Q: What does HSE06 give for LaSbO₄ (P2₁/c, #14)?
A: The theoretical direct band gap is 4.96 eV, the theoretical band-gap energy (incl. SOC) is 4.95 eV and the theoretical direct band gap with SOC is 4.95 eV.

Task: estimate the HSE06 result for Mn₂CuRb₃Cl₉ (C2/m, #12).
Answer: theoretical direct band gap 1.53 eV

Task: estimate the HSE06 result for K5NbO4Cl2 (Amm2).
Answer: theoretical direct band gap 5.39 eV and theoretical band-gap energy (incl. SOC) 5.35 eV

Task: estimate the HSE06 result for AcRbCs₂Cl₆ (C2/m, #12).
Answer: theoretical direct band gap 6.52 eV, theoretical band-gap energy (incl. SOC) 6.41 eV and theoretical direct band gap with SOC 6.44 eV